Task: estimate the AM05 result for the point defect V_Ge⁰ (next to 1 Ge and 3 Si) in SiGe in Pmm2, No. 25 (32-atom supercell, Ge-rich conditions) (remark: doubtful: it includes the strain energy of another functional's geometry).
Answer: E_f 3.61 eV

Q: What does PBE0@PBE give for a 2D form of HfZrS4 in C2/m, No. 12 (2 ML)?
A: The CBM depth below vacuum is 4.58 eV.